Calculations on WN [P-6m2] (on the lattice of TaN) with LAK yield a N(E) within ~0.2 eV of EF of 0.547 states/eV per atom and an average vF of 6.585 10⁵ m/s.

With r²SCAN+rVV10, we obtain for TiMoAl2 [P4/mmm] a N(E) within ~0.2 eV of EF of 0.651 states/eV per atom.